Compound	Case	Theory	Remark	Result
MoO₂Br₂* → MoO₂Br* + Br* on Mo(321) precovered with 5.4 Al/nm²	1.11 nm² cell	RPBE//rev-vdW-DF2	-	transition-state level on the energy profile, with the gas-phase reactant as zero -2.83 eV
reaction Ru(EtCp)(dmpd)* → Ru(CH3C(CH)CHC(CH2)CH3)(EtCp)* + H* on Ru(10-15) precovered with 5.9 CO per nm²	1.69 nm² cell, dmpd: 2,4-dimethylpentadienyl	optB88-vdW//rev-vdW-DF2	the same calculation in rev-vdW-DF2 missed its lab check on clean surfaces' barriers; the barrier may be too high, as the path starts above the reactants' lowest state; any barrier to entering the layer is left out	transition-state level on the energy profile, with the gas-phase reactant as zero -3.50 eV
reaction CO2* → CO* + O* on Ru/Si-terminated CsCl-type RuSi(110) precovered with 6.2 CO per nm²	0.97 nm² cell	RPBE//rev-vdW-DF2	any barrier to entering the layer is left out	transition-state level on the energy profile, with the gas-phase reactant as zero 1.08 eV
dissociation of adsorbed HCOOH into adsorbed HCOO and H on CO-precovered Ir(211) (9.1 CO per nm²)	1.09 nm² cell	r²SCAN+rVV10//rev-vdW-DF2	the same calculation in rev-vdW-DF2 missed its lab check on clean surfaces' barriers; any barrier to entering the layer is left out	transition-state level on the energy profile, with the gas-phase reactant as zero -0.41 eV
reaction Si3H8* → SiH3SiH2* + SiH3* on Ni-terminated δ-Ni2Si(100) (axes b < a < c) precovered with 2.9 CH2CHCH2 per nm²	1.05 nm² cell	rev-vdW-DF2	this method missed its lab check on clean surfaces' barriers; the layer rearranges into a higher form than its reference, and a lower one may exist	transition-state level on the energy profile, with the gas-phase reactant as zero -1.45 eV
the reaction CH3CH2OH* → CH2CH2OH* + H* on Rh(111) precovered with 3.0 CH2CHCH2 per nm²	1.01 nm² cell	optB88-vdW//rev-vdW-DF2	the same calculation in rev-vdW-DF2 missed its lab check on clean surfaces' barriers; any barrier to entering the layer is left out	transition-state level on the energy profile, with the gas-phase reactant as zero 0.32 eV
the reaction SiHCl3* → SiHCl2* + Cl* on Si-terminated C54-TiSi2(111) precovered with 5.9 I per nm²	1.36 nm² cell	RPBE//rev-vdW-DF2	the layer has a lower arrangement that the search missed; the surface itself rearranges; only an estimate, as no saddle converged	transition-state level on the energy profile, with the gas-phase reactant as zero 3.08 eV
reaction SiH₃Cl* → SiH₂Cl* + H* on Si-terminated IrSi(011) (axes b < a < c) precovered with 19.1 Ir per nm²	1.57 nm² cell	r²SCAN+rVV10//rev-vdW-DF2	the same calculation in rev-vdW-DF2 missed its lab check on clean surfaces' barriers; the saddle is mainly another motion than the bond's breaking	transition-state level on the energy profile, with the gas-phase reactant as zero -0.63 eV
the reaction CoCp2* → Co(Cp)* + (Cp)* on Co/Si-terminated CoSi(100) precovered with 6.4 Cl per nm²	1.56 nm² cell	rev-vdW-DF2	this method missed its lab check on clean surfaces' barriers; any barrier to entering the layer is left out; DFT didn't follow the whole path	transition-state level on the energy profile, with the gas-phase reactant as zero 0.16 eV
reaction Ru(dmbd)(CO)3* → Ru(dmbd)(CO)2* + CO* on Al-terminated RuAl(100) precovered with 14.9 Al per nm²	1.61 nm² cell, dmbd: 2,3-dimethylbutadiene	optB88-vdW//rev-vdW-DF2	the same calculation in rev-vdW-DF2 missed its lab check on clean surfaces' barriers; the saddle has no imaginary mode on a rigid slab; the surface itself rearranges; the layer is metastable; the saddle is mainly another motion than the bond's breaking	transition-state level on the energy profile, with the gas-phase reactant as zero -1.59 eV; coverage-induced shift of the transition-state energy from its clean-surface value, both relative to the gas phase -0.89 eV
Cl transfer to the surface (Si₂Cl₆* → SiCl₂SiCl₃* + Cl*) on the Si-terminated TaSi₂(101̄2) slab with a preadsorbed Br layer of 6.5 atoms nm⁻²	1.53 nm² cell	RPBE//rev-vdW-DF2	the barrier may be too high, as the path starts above the reactants' lowest state; the layer rearranges into a higher form than its reference, and a lower one may exist; DFT didn't follow the whole path	transition-state level on the energy profile, with the gas-phase reactant as zero 3.74 eV; coverage-induced shift of the transition-state energy from its clean-surface value, both relative to the gas phase 2.59 eV
reaction SiH₃CH₃* → SiH₂CH₃* + H* on Si-terminated NiSi₂(111) precovered with 7.8 CO per nm²	1.15 nm² cell	r²SCAN+rVV10//rev-vdW-DF2	the same calculation in rev-vdW-DF2 missed its lab check on clean surfaces' barriers; the layer has a lower arrangement that the search missed; the surface itself rearranges; the layer is metastable	transition-state level on the energy profile, with the gas-phase reactant as zero 0.13 eV
surface reaction SiH₂I₂* → SiHI₂* + H* on silicon-terminated tetragonal MoSi₂(112) precovered with 4.0 N(CH₃)₂/nm²	1.24 nm² cell	RPBE//rev-vdW-DF2	-	transition-state level on the energy profile, with the gas-phase reactant as zero 2.24 eV
reaction Cu(P(CH3)3)(acac)* → Cu(CH3C(O)CHC(CH2)O)(P(CH3)3)* + H* on Al-terminated θ-CuAl2(001) precovered with 15.9 Al per nm²	1.83 nm² cell, acac: acetylacetonate	RPBE//rev-vdW-DF2	the surface itself rearranges	transition-state level on the energy profile, with the gas-phase reactant as zero 0.35 eV
reaction Ti(N(CH3)2)2Cl2* → Ti(N(CH3)2)2Cl* + Cl* on Al-terminated γ-TiAl(110) precovered with 7.3 Cl per nm²	1.37 nm² cell	rev-vdW-DF2	this method missed its lab check on clean surfaces' barriers; the layer has a lower arrangement that the search missed; the saddle has no imaginary mode on a rigid slab; the surface itself rearranges; counts from the reactant's rearranged layer; the top may be too high, as its layer is in a higher form than the reactant's; the search may have missed a lower arrangement of the layer; may include a further rebuilding of the surface; the layer is metastable; any barrier to entering the layer is left out	transition-state level on the energy profile, with the gas-phase reactant as zero -0.31 eV
the reaction Al(CH3)2Cl* → Al(CH3)Cl* + CH3* on Al/Rh-terminated RhAl(110) precovered with 3.0 PF3 per nm²	1.01 nm² cell	RPBE//rev-vdW-DF2	-	transition-state level on the energy profile, with the gas-phase reactant as zero 0.32 eV; coverage-induced shift of the transition-state energy from its clean-surface value, both relative to the gas phase 0.86 eV
bond scission step SiH₂I₂* → SiHI₂* + H* on the Ni/Si-terminated (111) facet of NiSi decorated with Ni adatoms at 7.8 nm⁻²	1.16 nm² cell	optB88-vdW//rev-vdW-DF2	the same calculation in rev-vdW-DF2 missed its lab check on clean surfaces' barriers; the path may rise further; only an estimate, as no saddle converged; further bonds break past the saddle; the top lies below the separated reactants or products	transition-state level on the energy profile, with the gas-phase reactant as zero -3.68 eV
surface step HCl_ads → Cl_ads + H_ads on CoSi₂(111) (Si-terminated) with 5.4 N per nm² preadsorbed	1.12 nm² cell	optB88-vdW//rev-vdW-DF2	the same calculation in rev-vdW-DF2 missed its lab check on clean surfaces' barriers; the surface itself rearranges; counts from the reactant's rearranged layer; may include a further rebuilding of the surface; the layer is metastable	transition-state level on the energy profile, with the gas-phase reactant as zero -0.03 eV; coverage-induced shift of the transition-state energy from its clean-surface value, both relative to the gas phase -0.05 eV
SiH₃Cl* dissociation into SiH₂Cl* and H* on the Si-terminated (112) surface of tetragonal WSi₂ with 16.9 preadsorbed F atoms per nm²	1.24 nm² cell	rev-vdW-DF2	this method missed its lab check on clean surfaces' barriers; the layer has a lower arrangement that the search missed; the barrier may be too high, as the path starts above the reactants' lowest state; the surface itself rearranges; the layer rearranges into a higher form than its reference, and a lower one may exist; may include a further rebuilding of the surface	transition-state level on the energy profile, with the gas-phase reactant as zero 2.17 eV
reaction Si₃H₈* → SiH₃SiH₂SiH₂* + H* on Si-terminated NbSi₂(101̄2) precovered with 7.8 CH₃ per nm²	1.53 nm² cell	optB88-vdW//rev-vdW-DF2	the same calculation in rev-vdW-DF2 missed its lab check on clean surfaces' barriers; the surface itself rearranges; may include a further rebuilding of the surface; getting through the layer probably has a higher barrier	transition-state level on the energy profile, with the gas-phase reactant as zero -0.32 eV
the reaction Al(N(CH3)2)2(EtCp)* → Al(N(CH3)2)2* + (EtCp)* on Al-terminated Ni2Al3(10-11)	-	rev-vdW-DF2	this method missed its lab check	transition-state level on the energy profile, with the gas-phase reactant as zero -2.90 eV